| Crystal | Symmetry | Case | Functional | Remark | Highest optical phonon frequency at Γ [1/cm] |
|---|---|---|---|---|---|
| cubic Au3Ge | Pm-3m | - | GGA-PBEsol | without LO-TO splitting | 128 |
| rhombohedral CuPtF6 | R-3 | - | SevenNet-0 (machine-learned potential) | without LO-TO splitting | 516 |
| tetragonal Mn4Al3GaGe4 | I4mm | - | PET-OMat-S (machine-learned potential) | without LO-TO splitting | 329 |
| tetragonal TaMo8 | I4/mmm | at 4.5 GPa | r²SCAN | without LO-TO splitting | 285 |
| hexagonal Ti3IrCuIn3 | P-6 | - | GGA-PBEsol | without LO-TO splitting | 264 |
| rhombohedral KCoTe2 | R3m | in the KCoSe2 lattice | GGA-PBEsol | without LO-TO splitting | 295 |
| orthorhombic Ti2TaAu | Ama2 | - | PET-OMAD-S (machine-learned potential) | without LO-TO splitting | 305 |
| rhombohedral RaSrSTe | R3m | - | r²SCAN | without LO-TO splitting | 178 |